Task: estimate the DFT-r2SCAN result for EuPr5(100) surface [Cmmm].
Answer: surface formation energy 0.78 J/m^2